Computed values

According to WC, Au3Ag (Pmm2) has a ΔH_f of -0.03 eV atom⁻¹.

At the HSE06 hybrid DFT level, trigonal Al5InAsSb5 (P3m1) (remark: doubtful: it includes the strain energy of another functional's geometry) shows a ΔH_f of -0.31 eV atom⁻¹.